Simulation summary

Formula & Space group & Method & Result \\
\hline
C6H16Cl4CoN2 & C2/c & r²SCAN+rVV10 & occupation n_2p per C atom 2.9; occupied C 2p band center relative to the valence band maximum -5.94 eV; occupation n_3p per Cl atom 5.6; occupied Cl 3p band center relative to the valence band maximum -2.63 eV \\
PtGa8O8 & Fm-3m & r2SCAN meta-GGA & shear modulus μ 73.8 GPa; Young's modulus 194 GPa; Poisson's ratio σ 0.31; mass density 7.03 g cm⁻³; incompressibility K 171 GPa; universal anisotropy index A^U 1.4 \\
Li$_{7}$NpO$_{6}$ (lithium neptunium oxide) & R3 & r²SCAN+U & volume per atom 10.1 Å^3/atom \\
C14H14Br2O2Se & P-1 & r²SCAN+rVV10 & occupation n_2p per C atom 2.8; occupied C 2p band center relative to the valence band maximum -4.87 eV; occupation n_1s per H atom 0.7; occupied H 1s band center relative to the valence band maximum -5.56 eV; occupation n_2p per O atom 4.2; occupied O 2p band center relative to the valence band maximum -4.38 eV \\
Fe$_{14}$CoSi (iron cobalt silicide) & Cmmm & r2SCAN meta-GGA & occupation n_3d per Fe atom 6.8; DOS-weighted average of E − E$_{F}$ over occupied Fe 3d states -2.45 eV; occupation n_3d per Co atom 7.7; DOS-weighted average of E − E$_{F}$ over occupied Co 3d states -2.87 eV; occupation n_3p per Si atom 3.3; DOS-weighted average of E − E$_{F}$ over occupied Si 3p states -4.68 eV \\
CrB$_{2}$F$_{8}$ & C2/c & r²SCAN + spin-orbit coupling & local orbital moment on Cr with [−0.86 0 1] as the spin quantisation axis -0.038 μ_B; local orbital moment on Cr with [1 0 0.96] as the spin quantisation axis -0.013 μ_B \\
Y$_{6}$C$_{2}$O$_{3}$N & C2/m & r2SCAN meta-GGA & incompressibility 148 GPa \\
Tc(CO)$_{3}$(OH)·H$_{2}$O & I$\bar{4}$ & r²SCAN+rVV10 & computed E$_{g}$^dir 3.27 eV \\
MnCrTeO6 & C2/c & r²SCAN+U & volume per atom 10.7 Å^3/atom \\
Ca$_{2}$InAlO$_{5}$ (calcium indium aluminum oxide) & Cmc2$_{1}$ & r²SCAN shifted to the HSE06 gap & RI at 589 nm (along a) 1.90; index of refraction along b at a wavelength of 589 nm 1.89; RI at 589 nm (along c) 1.86 \\
SrZn$_{2}$WN$_{4}$ (strontium zinc tungsten nitride) & I$\bar{4}$2m & r2SCAN meta-GGA & K/G 2.45; longitudinal sound velocity 5.10 km s⁻¹; transverse sound velocity 2.62 km s⁻¹; mean sound velocity v$_{m}$ 2.94 km s⁻¹; Θ$_{D}$ 367 K; κ$_{ph}$,min 1.0 W/m-K \\
Au-In-Sn compound Au$_{3}$In$_{2}$Sn$_{2}$ & C2/m & r2SCAN meta-GGA & bare intraband plasma frequency ħω_p 6.22 eV; lowest unscreened intraband plasma energy over electric-field directions 5.99 eV; energy of the lowest plasmon mode 10.93 eV; localised surface plasmon Q factor (−ε$_{1}$/ε$_{2}$) for 633 nm light 1.1; solar absorptivity of the opaque material 22 %; T$_{lum}$ (film thickness 10 nm) 19 % \\